r2SCAN+rVV10, from the Fermi surface predicts that GeSbTe3 (space group R3m) has a mean free-carrier plasma frequency ωpl of 3.95 eV.
r2SCAN, from the Fermi surface gives YPt2Si (space group Pnma) a mean free-carrier plasma frequency ωpl of 2.81 eV.
r2SCAN, from the Fermi surface gives Zr3AlC (space group Pm-3m) a mean free-carrier plasma frequency ωpl of 3.51 eV.
r2SCAN, from the Fermi surface gives ScPt2 (space group Fd-3m) a mean free-carrier plasma frequency ωpl of 3.90 eV.